DFT results

Within r2SCAN, interstitial C (C_{i}) in m-HfO2 (μ_tot(q = +4) = 0 μB, μ_tot(q = +3) = 1 μB, q = +3 in a metastable atomic configuration) (remark: one charge is never the lowest (negative U)) is found to have a configuration coordinate displacement ΔQ for the +4/+3 transition of 3.06 amu^½ Å and a largest atomic displacement between the +4 and +3 charge states of 0.16 Å.
Within LAK on r²SCAN geometries, an In atom (bonded to 4 O; to 5 O without the defect; 2.83 Å from the defect) at an O vacancy holding one H (charge +1; as H on metal; the missing O was bonded to 3 In and 1 Zn; nearest metals In at 1.8 Å, In at 2.5 Å, In at 2.8 Å, In at 2.9 Å and Zn at 3.0 Å) in a-InGaZnO4 at a low density of 5.53 g/cm³ (remark: such values missed their lab check, which had only other elements; a learned potential made the glass; the sign means little, as η is near 1) is found to have a ¹¹⁵In quadrupolar coupling constant C_Q of -185 MHz.
A Si dopant on an O site (Si_{O}) in polar orthorhombic ZrO2 (Wyckoff 4a site, coordinated by 3 Zr and 1 O, mean neighbour distance 2.23 Å) was studied in r2SCAN, where its Bader charge on Si for defect charge state q = +4 equals 2.07 e, its Bader charge on Si for defect charge state q = +2 equals 0.76 e, its Bader charge on Si for defect charge state q = +1 equals 0.48 e, its Bader charge on Si for defect charge state q = 0 equals -0.17 e and its Bader charge on Si for defect charge state q = -2 equals -1.15 e.
Within r2SCAN, an O atom (bonded to 2 In and 2 Zn; to 2 In and 1 Zn without the defect; 2.96 Å from the defect) at an O vacancy (charge +2; the missing O was bonded to 1 In and 3 Zn; nearest metals Zn at 2.0 Å, Zn at 2.0 Å, Zn at 2.3 Å, In at 2.7 Å and In at 3.3 Å) in amorphous In-Zn-O with In:Zn = 2:1 (remark: not checked against measurements; a learned potential made the glass; without the cell's charged background, about 0.2 eV higher per unit of positive charge; with the core hole its sign may differ) is found to have an initial-state O 1s core-level binding energy shift relative to the O average in the defect-free film of 0.01 eV and an initial-state contribution to the O 1s binding energy shift, referenced to the same atom with no defect present of 0.37 eV.
wurtzite BeO doped with 33.3% Zn on the cation sites (fully relaxed, single Be32Zn16O48 SQS, single domain) was studied in LDA (remark: not checked against measurements), where its piezoelectric coefficient d33 equals 3.2 pm/V, its piezoelectric coefficient d31 equals -1.7 pm/V, its piezoelectric coefficient d15 equals -3.2 pm/V and its effective piezoelectric coefficient d33,f of a clamped film along c equals 2.08 pm/V.
[CeF3(H2O)5]⁺(aq) (triangular dodecahedral, 2S+1 = 1) was studied in B3LYP-D4/C-PCM with no outer waters, where its minimum bond length r_min(Ce–F) equals 2.102 Å, its longest Ce–F bond equals 2.110 Å, its shortest Ce–O(water) distance equals 2.541 Å and its length of the longest cerium–water bond equals 2.573 Å.
Within rev-vdW-DF2, the reaction cyclo[C(CO)CHCHCHCH]* → cyclo[C(C)CHCHCHCH]* + O* on Rh(211) (remark: not checked against measurements) is found to have a reaction energy relative to isolated adsorbed species, without coadsorbate interactions of -0.15 eV.
Within optB88-vdW//rev-vdW-DF2, the reaction CH3N* → CH2N* + H* on Ir(111) (remark: not checked against measurements) is found to have a reaction energy relative to isolated adsorbed species, without coadsorbate interactions of 0.24 eV.
BH3(ads) → BH2(ads) + H(ads) on Mo(110) at a F precoverage of 10.7 nm⁻² (supercell area of 1.12 nm²) was studied in RPBE//rev-vdW-DF2 (remark: not checked against measurements; the layer rearranges into a higher form than its reference, and a lower one may exist; the layer has a lower arrangement that the search missed), where its reaction energy relative to isolated adsorbed species, without coadsorbate interactions equals -0.33 eV.
Within rev-vdW-DF2//r²SCAN+rVV10, the reaction O-Hf(C5H5)(NMe2)2* + H → O-Hf(C5H5)(NMe2)(NMeCH2)* + H2 (hydrogen abstraction by a radical; following O-H* + HfCp(NMe2)3 → O-Hf(C5H5)(NMe2)2* + HNMe2; the grafted Hf is bonded to one O of the surface) on α-cristobalite SiO2(101) terminated by 4.9 non-geminal single silanol groups per nm² (1.63 nm² supercell) (remark: not checked against measurements) is found to have an activation energy with respect to the adsorbed reactant of -0.03 eV, a transition-state energy relative to the separated reactants of -0.15 eV, a ΔE‡_rev (adsorbed products) of 0.70 eV and an overall barrier height, largest energy difference between any state and a later, higher one, counting desorption of 0.05 eV.
Within ωB97X-D3(BJ), gaseous VOF⁺ (doublet, cation of: fluorooxovanadium) is found to have a zero point energy (ZPE) of 0.144 eV.
The reaction HfCp(NMe2)3 → Hf(C5H5)(NMe2)2* + NMe2* (HfCp(NMe2)3 = (cyclopentadienyl)tris(dimethylamido)hafnium) on amorphous TiO2 with 4.1 OH/nm² (A = 1.46 nm², P = 10 Pa) was studied in transition-state theory on optB88-vdW//r²SCAN+rVV10 (remark: r2SCAN+rVV10 missed its lab check on sticking probabilities; a higher saddle may lie on the way; one patch of a glass that a learned potential made; the adsorbed molecule has a nearly broken bond; with estimated vibrations), where its log10 of the rate constant from the adsorbed state in s⁻¹ at 250 °C equals 12.0.